Simulation summary

PBEsol ΔSCF on r²SCAN+rVV10 geometries predicts that a surface Cu atom (bonded to 8 Cu, and to O of the adsorbate; 0.1 Å above the adsorbate-free surface's top heavy atom) beside the adsorbed product of the step CoCp(CO)2 → Co(C5H5)(CO)* + CO* on bare Cu(100) slab (adsorbed at an areal density of 0.99/nm²) (remark: its lab check passed, but had no case like this; the product may have lower forms) has a BE(Cu 2p3/2) relative to the Fermi edge with single-line experimental calibration of 932.42 eV and a Cu 2p3/2 BE shift from the substrate signal of -0.39 eV.